DFT results

Within optB88-vdW, a Si-on-Ge substitution (site 1 of 2) in tetragonal LiGe (I41/amd, #141) (x_Si = 8.33%) is found to have a DOS within ~0.4 eV of E_F of 0.222 states/eV per atom. Neutral interstitial Co in orthorhombic CoNi2Si6 (Immm, #71) (36 atoms per supercell) was studied in PBE, where its DOS within ~0.4 eV of E_F equals 0.204 states/eV per atom. the tetragonal CuO(101) surface (P42/mmc, #131) (10.2-Å-thick slab) was studied in r2SCAN, where its surface energy equals 0.80 J/m². Within PET-OMat-S (machine-learned potential), Hf substituting for Ti (site 1 of 3) in Ti5Al2C3 (R-3m) (1 in 20) is found to have a substitutional energy of 0.20 eV. Within MACE-MPA-0+D3(BJ) (machine-learned potential), trigonal ordered Mg1.5Zn0.5Si0.5Ge0.5O4 (P3m1, #156) is found to have an atomic volume of 10.9 Å^3/atom. Within rVV10, a 2D sheet of rhombohedral B2CTe (R3m, #160) (layer count 2) is found to have a cleavage energy E_cl of 0.69 J/m². tetragonal HfZr2N3 (I4/mmm, #139) was studied in PBE (remark: doubtful: it includes the strain energy of another functional's geometry), where its formation energy from the elements equals -1.79 eV per atom. Within PBE, the tetragonal HfNi2Si2(100) surface (I4/mmm, #139) (3.7-Å-thick slab) is found to have a WF of 4.41 eV. A Fe-on-Sn substitution (next to 3 S and 3 Se) in a sheet of Sn3S2Se4 (1/9 substitution) was studied in PBE, where its WF equals 5.87 eV. Within PBEsol, a Zn-on-In substitution in hexagonal Nb4InC3 (P63/mmc, #194) (x_Zn = 25%) is found to have a DOS within ~0.4 eV of E_F of 0.283 states/eV per atom. Within PBE+U, Ni4SiGeO8 (F-43m) (remark: doubtful) is found to have a magnetic moment of 0.57 μB/atom. Within PBE, a sheet of TiBr3 is found to have a WF of 4.97 eV. Within PBE, the (11-20) surface of Ga2PAs (R3m) (5.8 Å film) (remark: doubtful: it includes the strain energy of another functional's geometry) is found to have a surface energy of 0.68 J/m². Within PBEsol+D3(BJ), the cubic AuAlGa(110) surface (F-43m, #216) (8.5-Å-thick slab) is found to have a theoretical E_g of 0.00 eV. Within LDA, a Ge-on-Al substitution in tetragonal CaLaAlO4 (I4mm, #107) (1/5 substitution) (remark: doubtful) is found to have a total magnetization of the cell of 0.000 Bohr magnetons and a highest spin magnetic moment among all atomic sites of 0.000 Bohr magnetons. Within RPBE, a Pb-on-Al substitution in orthorhombic AlAs (Imm2, #44) (biaxial ε_∥ = -1.5% on (110), doping level 1/16) (remark: doubtful: the moment doesn't fit the electron count, so bands are partly filled on this k-mesh) is found to have a total magnetization of the cell of 0.850 Bohr magnetons and a highest spin magnetic moment among all atomic sites of 0.086 Bohr magnetons.